Within r²SCAN, an O atom (bonded to 2 In and 2 Zn; 3.06 Å from the defect) at interstitial H (charge -1; as H on metal; nearest metals Zn at 1.6 Å, Zn at 1.9 Å, Ga at 2.5 Å, Zn at 2.6 Å and Ga at 3.0 Å) in a-In–Ga–Zn–O with cation ratio In:Ga:Zn = 1:1:2 (remark: such values missed their lab check; a learned potential made the glass; usually not the lowest form at this charge; the sign means little, as η is near 1) is found to have a C_Q(¹⁷O) of -3.11 MHz and a quadrupolar asymmetry parameter η_Q of 0.96.